At the HSE06 level, neutral Se_{i} in YAgSeTe [#35] (cell size N_atoms = 32) shows a theoretical largest spacing between adjacent energy levels near the Fermi level of 1.335 eV and a theoretical energy gap between occupied and unoccupied states of 1.335 eV.
According to r2SCAN+rVV10, Sb substituting for Nb in Ba3Nb2O7 [I4/mmm] (1 in 4) has a DOS near EF (about ±0.4 eV) of 0.285 states/eV per atom.
According to HISS+SOC, a (101)-oriented surface of CoSn4 [#125] (8.3 Å thick) has a DOS near EF (about ±0.2 eV) of 0.352 states/eV per atom.
According to r2SCAN+rVV10, a (010)-oriented surface of Y2IrNi [#38] (7.7 Å thick) has a surface energy γ of 1.62 J/m^2.
At the SevenNet-l3i5 (machine-learned potential) level, a (001)-oriented surface of Hf2Ni3Cu4 [#12] (6.0 Å thick) shows a surface energy γ of 1.52 J/m^2.
At the HSE06 level, Mg2SnZnO4 [#6] shows a theoretical largest spacing between adjacent energy levels near the Fermi level of 2.132 eV and a theoretical energy gap between occupied and unoccupied states of 2.132 eV.
At the PBEsol+D3 level, Sb4SiS8 [#216] shows a formation energy from the elements of -0.42 eV atom⁻¹.
According to r2SCAN, neutral V_{Ta} in TaNbC2 [#129] (cell size N_atoms = 32) has an average outward displacement of the defect's nearest neighbors of 0.043 Å and a largest atomic shift in the host crystal of 0.098 Å.